Calculated properties

crystal & space group & case & method & remark & result & experimental value \\
\hline
MoTe2 & - & sheet, two layers, parallel, Te over a hollow & DFT (LDA) & doubtful & electron affinity χ 4.0 eV & - \\
ordered Al$_{2}$Sb$_{0.5}$As$_{0.5}$Bi & P$\bar{4}$m2, no. 115 & 1:1 superlattice & WC & - & directional harmonic mean hole mass ⟨1/m$_{h}$*⟩⁻¹ 0.083 m₀ & - \\
C & - & sheet, two layers, parallel, C over C & rev-vdW-DF2 & doubtful & electron work function 4.4 eV & - \\
2H-tungsten(IV) selenide & - & - & PBE+D3(BJ) & - & mass per unit volume 9.521 g/cc; mean nearest-neighbor separation 2.536 Å; unit-cell edge length a 3.281 Å; lattice constant c 12.79 Å; average distance from Se to its 3 nearest neighbors 2.536 Å & density = 9 g/cm³ (hexagonal), a = 3.286 Å (2H) \\
ordered Ba$_{0.5}$Sr$_{0.5}$O$_{2}$ & P4/mmm, no. 123 & 1:1 superlattice & PW91 & - & electron effective mass 0.59 m₀ & - \\
MnBi$_{2}$Te$_{4}$ & - & isolated sheet, bilayer, parallel stacking, Te above subsurface Te & r²SCAN+rVV10 & - & calculated band gap E$_{g}$ 0.7 eV & - \\
ordered Sn$_{0.25}$Ge$_{0.75}$Se & Cm, no. 8 & - & DFT (PBEsol) & - & average volume per atom 23 Å³ per atom & - \\
HfSTe & - & isolated sheet, two monolayers in the same orientation, tellurium above hafnium & DFT (PBE) & doubtful & electron work function 4.9 eV & - \\